the study of adsorption in HSE06 (starting from r2SCAN's structures) predicts that the (010) surface of La2Pd4Cu3 (Cmce) has a CO adsorption energy (HSE06) of -1.017 eV.

the study of adsorption in HSE06 (starting from r2SCAN+rVV10's structures) predicts that the (103) surface plane of NbP (#109) has a CO adsorption energy (HSE06) of -2.70 eV.

the study of adsorption in HSE06 (starting from r2SCAN+rVV10's structures) predicts that the (001) surface plane of Hg3BeTe4 (#121) (slab: large) has a CO adsorption energy (HSE06) of -0.02 eV.

the study of adsorption in HSE06 (starting from r2SCAN's structures) gives the (110) surface plane of chalcopyrite BeSiAs2 a CO adsorption energy (HSE06) of -0.71 eV.

the study of adsorption in HSE06 (starting from r2SCAN's structures) gives the (102) surface plane of chalcopyrite ZnSnP2 a CO adsorption energy (HSE06) of -0.90 eV.

the study of adsorption in HSE06 (starting from r2SCAN's structures) predicts that the (01-12) surface plane of delafossite CuRhO2 has a CO adsorption energy (HSE06) of -1.67 eV.

the study of adsorption in HSE06 (starting from r2SCAN's structures) predicts that the (100) surface of rutile GeO2 (P42/mnm) has a CO adsorption energy (HSE06) of -0.20 eV.

the study of adsorption in HSE06 (starting from r2SCAN's structures) gives the (001) surface of CuGa3As2Te2 (P-4m2) a CO adsorption energy (HSE06) of -0.58 eV.

the study of adsorption in HSE06 (starting from r2SCAN+rVV10's structures) gives the (10-10) surface of NaMo3Se3 (P63/m) a CO adsorption energy (HSE06) of -0.32 eV.

the study of adsorption in HSE06 (starting from r2SCAN+rVV10's structures) gives the (001) surface of AuSn5Se4 (I4/m) (slab: large) a CO adsorption energy (HSE06) of -0.01 eV.

the study of adsorption in HSE06 (starting from r2SCAN+rVV10's structures) gives the (10-12) surface plane of Rb3TlAu6Se5 (#190) (slab: large) a CO adsorption energy (HSE06) of -0.10 eV.

the study of adsorption in HSE06 (starting from r2SCAN+rVV10's structures) gives the (10-1) surface plane of GdAg3Br6 (#5) a CO adsorption energy (HSE06) of -0.318 eV.